Simulation summary

Calculations on Al1 Ga1 Zn1 in I4mm with DFT-r2SCAN yield a 3d orbital population per Zn atom (occupied states) of 9.9, a DOS-weighted average of E − E$_{F}$ over occupied Zn 3d states of -7.93 eV, a 4s orbital population per Ga atom (occupied states) of 1.3, a DOS-weighted average of E − E$_{F}$ over occupied Ga 4s states of -5.86 eV, a 4p orbital population per Ga atom (occupied states) of 2.3 and a DOS-weighted average of E − E$_{F}$ over occupied Ga 4p states of -4.47 eV.
Calculations on Mo1 Se4 Te2 W2 in P3m1 with r²SCAN+rVV10 yield a 5d orbital population per W atom (occupied states) of 5.1, a VBM-referenced center of mass of the occupied W 5d partial DOS of -2.91 eV, a 4d orbital population per Mo atom (occupied states) of 5.2, a VBM-referenced center of mass of the occupied Mo 4d partial DOS of -3.29 eV, a 5s orbital population per Te atom (occupied states) of 1.8 and a VBM-referenced center of mass of the occupied Te 5s partial DOS of -11.37 eV.
With DFT-r2SCAN, we obtain for N1 Os2 Zr4 in Fd$\bar{3}$m a 4d orbital population per Zr atom (occupied states) of 2.9, a DOS-weighted average of E − E$_{F}$ over occupied Zr 4d states of -2.62 eV, a 5d orbital population per Os atom (occupied states) of 7.0, a DOS-weighted average of E − E$_{F}$ over occupied Os 5d states of -2.57 eV, a 2p orbital population per N atom (occupied states) of 4.1 and a DOS-weighted average of E − E$_{F}$ over occupied N 2p states of -4.59 eV.
Calculations on Co6 Sc1 Sn6 in P6/mmm with DFT-r2SCAN yield a 5p orbital population per Sn atom (occupied states) of 2.9 and a DOS-weighted average of E − E$_{F}$ over occupied Sn 5p states of -3.92 eV.